Relaxed structures from a DFT study of the gas-phase abstraction Ta(CH3O)5 + Cl → Ta(CH3O)4(HCHO) + HCl

They can include metastable forms and fragments. Learned potentials proposed many of the starting structures.

The reactants' complex (5 C, 1 Cl, 15 H, 5 O and 1 Ta atoms, doublet), relaxed in ωB97X-D3(BJ):
27
pbc="F F F"
Ta 0.252 -0.293 0.129
C 1.341 -1.886 -2.393
H 1.595 -1.416 -3.36
H 2.152 -2.586 -2.127
H 0.404 -2.46 -2.504
O 1.203 -0.913 -1.4
C -0.747 0.937 -2.719
H -1.358 1.668 -3.27
H -0.954 -0.092 -3.079
H 0.34 1.084 -2.868
O -1.029 0.943 -1.369
C -2.399 0.411 1.725
H -2.951 -0.442 1.297
H -2.504 0.397 2.823
H -2.841 1.347 1.342
O -1.046 0.336 1.374
C 1.049 -1.656 2.755
H 1.995 -1.415 3.268
H 0.843 -2.731 2.879
H 0.231 -1.077 3.216
O 1.165 -1.353 1.385
C 0.942 2.646 0.724
H 0.691 3.379 -0.063
H 1.854 2.991 1.239
H 0.112 2.607 1.451
O 1.171 1.381 0.158
Cl -1.514 -1.806 -0.614
